First-principles data

When the reaction W(Cp)* + O* → W* + cyclo[CH(O)CHCHCHCH]* on W(110) is calculated with rev-vdW-DF2 (remark: this method missed its lab check; the saddle is only one stage's, and another may be higher; the barrier may be too low, as DFT didn't follow the whole path; DFT didn't follow the whole path), the activation barrier from the separately adsorbed reactants is 2.21 eV.

We ran r2SCAN on HSE06 geometries on Ti on Si's site in Si2N2O [Cmc21] (charge -2, spin 1, about C1 symmetry, nucleus: Ti with 1 O at 1.91 Å and 3 N at 2.05 to 2.08 Å, part of the defect and with the most spin) (remark: this charge is never the stable one; the ground state is unsure) and found that its net spin on the atom (in its Voronoi cell) is 1.582 electrons.

When V_O in a-In-Ga-Zn-O (In:Ga:Zn = 3:1:2) (168-atom sample no. 1, Fermi level at the conduction band minimum, against ½O2) is calculated with HISS (remark: a learned potential made the glass; not checked against measurements; corrected for the glass's own relaxation), the lowest formation energy plus long-range migration barrier (charge +2) is 3.53 eV.

When a C atom (bonded to 3 H and O; one of 4 alike) of intact adsorbed Ti(OMe)4 on amorphous SiO2 with 4.1 OH per nm² (coverage 0.69 per nm²) is calculated with r2SCAN ΔSCF on r2SCAN+rVV10 geometries (remark: its lab check passed, but had no case like this; one small patch, and a learned potential made the glass; the surface is metastable, as it has a lower form), the core-level C 1s binding energy (from the vacuum level of the adsorbate-free surface, calibrated to one measured line) is 292.11 eV.

When the gas-phase reaction CHCF → CCF + H is calculated with a collision-limit estimate on ωB97M-V//PBE0-D3(BJ) with Lindemann falloff (remark: not checked against measurements), the log10 of an upper bound on the rate constant in s⁻¹ (300 °C, in 100 Pa of N2) is -36.7.

When the isolated neutral Se–Ag diatomic system (lowest electronic state found, relative to the separate atoms) is calculated with scalar-relativistic CCSD(T) (remark: not checked against measurements), the interaction energy (1.6 Å apart) is 9.554 eV, the interaction energy (1.8 Å apart) is 2.286 eV, the interaction energy (2 Å apart) is -0.712 eV and the interaction energy (2.2 Å apart) is -1.802 eV.

We ran HSE06 ΔSCF on r2SCAN+rVV10 geometries on a C atom (bonded to 2 H, O and C; one of 3 alike) of gaseous triethoxoaluminium (Al(OEt)3) (isolated molecule) (remark: its lab check passed, but lacked some of these elements) and found that its core-level C 1s binding energy (from the vacuum level, calibrated to one measured line) is 292.07 eV and its core-level C 1s binding-energy shift (relative to C bonded to 4 H in gaseous CH4) is 1.23 eV.

We ran LAK on r2SCAN geometries on an O atom (bonded to 2 In and 2 Zn; 3.37 Å from the defect) at interstitial H (charge -1; as a hydroxyl; nearest metals Zn at 2.4 Å, Ga at 2.5 Å, Zn at 2.6 Å, In at 2.8 Å and In at 3.0 Å) in a-In–Ga–Zn–O with cation ratio In:Ga:Zn = 5:1:6 (remark: such values missed their lab check; a learned potential made the glass; it may ionize in a larger cell; metals trap two of the electrons, and in HSE06 such forms are almost never as stable as charge +1) and found that its quadrupole coupling C_Q of ¹⁷O is 2.66 MHz.

When gaseous SnOBr⁻ (singlet, anion of: bromooxotin) is calculated with ωB97X-D3(BJ), the harmonic wavenumber (mode 1 of 3 in ascending order) is 134 cm-1, the harmonic wavenumber (mode 2 of 3 in ascending order) is 186 cm-1 and the harmonic wavenumber (mode 3 of 3 in ascending order) is 813 cm-1.

When the reaction Si-H* + SiMe3(NMe2) → Si-SiMe3* + HNMe2 (SiMe3(NMe2) = (dimethylamino)trimethylsilane) on H-terminated 4H-SiC(0001) (one H per surface Si atom) (0.98 nm² cell) is calculated with optB88-vdW//r2SCAN+rVV10 (remark: not checked against measurements; on the hexagonally stacked one of this polytype's two terraces), the reaction energy (from the separated reactants to the adsorbed products) is 0.33 eV, the reaction energy (from the separated reactants to the separated products) is 0.73 eV and the desorption energy of the gaseous product is 0.40 eV.

When O_Ti in TiSi2(111) (C54 phase, Si-terminated, site depth 1.8 Å) (axes a < b < c, O relaxes off the site) is calculated with rev-vdW-DF2 (remark: the clean surface is partly reconstructed; metastable, as the impurity lies over 1 eV lower away from the site), the height of O above the clean surface's top atoms is -2.12 Å, the displacement of O from the lattice site is 1.46 Å, the distance from O to the nearest Si is 1.78 Å, the distance from O to the nearest Ti is 2.11 Å, the Bader charge of O is -1.56 e and the largest displacement of a host atom is 0.35 Å.

We ran r2SCAN with HSE06 band edges on an In dopant on an Y site (In_Y) in trigonal YOF (with the pure elements as reservoirs) (remark: not checked against measurements) and found that its formation energy with Fermi level in mid gap is 6.08 eV and its most stable charge with Fermi level in mid gap is 0.00 e.